{"formula": "Bi₃SbTe₆", "case": "nanosheet", "xc": "PW91", "EA [eV]": 4.31}
{"formula": "Bi₂TaNbO₈", "sg": "Pm", "xc": "DFT (PBEsol)", "formation enthalpy [eV/atom]": -2.05}
{"formula": "Ge2ZrSiN4", "sg": "I-4", "xc": "r2SCAN meta-GGA", "near-Fermi-level density of states (DOS, window half-width ≈ 0.2 eV) [states/eV per atom]": 0.161}
{"formula": "BPO4", "sg": "P1", "case": "-3% biaxial strain in the (001) plane", "xc": "DFT (PBEsol)", "electron effective mass m* [m_e]": 0.86}
{"formula": "NbW₃Se₈", "sg": "Imm2", "xc": "GFN1-xTB (tight binding)", "B0 [GPa]": 54}
{"formula": "InTe", "case": "nanosheet, at the lattice parameters of InSe", "xc": "PBE0@PBE", "theoretical direct band gap [eV]": 2.946}
{"formula": "cubic Pb2ScNbO6", "sg": "Fm-3m", "xc": "DFT (PBE)", "remark": "doubtful", "directionally averaged hole effective mass (harmonic mean) [m_e]": 1.742}
{"formula": "Ta3NbNi8", "sg": "P3m1", "case": "+4.5% shear strain between [0001] and [1-100]", "xc": "r2SCAN meta-GGA", "average nearest-neighbour interatomic distance [Å]": 2.463, "shortest Ni–X distance (X in the first shell) [Å]": 2.349, "maximum distance from Ni to its first-shell neighbors [Å]": 2.408}